Calculated properties

Calculations on an antiparallel bilayer of Sb2Te3 sliding from AbCaB CbAcB to AbCaB AcBaC stacking (sites lettered from the bottom, anions in capitals) with rev-vdW-DF2 (remark: not checked against measurements; sensitive to the choice of valence shells) yield a shear domain-wall energy per unit length in the FK model of 0.929 eV/nm, a line energy of a tensile domain wall in the Frenkel-Kontorova model of 1.525 eV/nm and a tensile domain wall width (Frenkel-Kontorova model) of 5.04 nm. Calculations on a two-layer WSSe stack with atomic planes Se, W, S, S, W, Se from bottom to top, under interlayer sliding from AbA BcB into AbA CaC stacking (at -2% biaxial strain, sites lettered from the bottom, anions in capitals) with rev-vdW-DF2 (remark: not checked against measurements; sensitive to the choice of valence shells) yield a shear domain-wall energy per unit length in the FK model of 1.047 eV/nm, a line energy of a tensile domain wall in the Frenkel-Kontorova model of 1.642 eV/nm and a tensile domain wall width (Frenkel-Kontorova model) of 6.83 nm.